1. Ti2AlC (P63/mmc), Sb migration by the vacancy mechanism, on Al's site, paired with a vacancy of Al: PBEsol on r2SCAN geometries (remark: not checked against measurements) solute–vacancy binding energy (positive = attractive) 0.21 eV
2. TaC (#225), vacancy-assisted antimony migration, substitutional on the Ta site, paired with V_Ta: r2SCAN (remark: not checked against measurements) solute–vacancy binding energy (positive = attractive) 0.12 eV
3. RuAl (#221), vacancy-assisted palladium migration, initial configuration Pd on Al site plus V(Al), ground-state pair has Pd shifted to the Ru site: r2SCAN (remark: not checked against measurements; a structure wasn't relaxed in its final electronic state; a lower, disordered structure isn't counted; the vacancy wasn't relaxed in its final electronic state) solute–vacancy binding energy (positive = attractive) 0.51 eV
4. Mo$_{3}$Al (#223), vacancy-assisted cobalt migration, substitutional on the Mo site, paired with V_Mo: r2SCAN (remark: not checked against measurements) solute–vacancy binding energy (positive = attractive) 0.37 eV
5. Ni$_{2}$Al$_{3}$ (#164), vacancy-assisted hafnium migration, substitutional on the Al site, paired with V_Al: PBEsol on r2SCAN geometries (remark: not checked against measurements; the host rearranges differently round the pair and the lone vacancy; in the lowest pair an atom of Ni has filled the Al vacancy and left its own site empty) solute–vacancy binding energy (positive = attractive) 0.86 eV
6. Ta$_{2}$AlC (#194), vacancy-assisted silver migration, substitutional on the Al site, paired with V_Al: optB86b-vdW on r2SCAN geometries (remark: not checked against measurements) solute–vacancy binding energy (positive = attractive) -0.11 eV
7. TiSi (#62), vacancy-assisted yttrium migration, on the Ti site, paired with a V_Ti, axes b < c < a: RPBE on r2SCAN geometries (remark: not checked against measurements) solute–vacancy binding energy (positive = attractive) 0.10 eV
8. TiB2 (P6/mmm), K migration by the vacancy mechanism, on Ti's site, paired with a vacancy of Ti: r2SCAN (remark: not checked against measurements; may not be converged with the cell's size) solute–vacancy binding energy (positive = attractive) -0.20 eV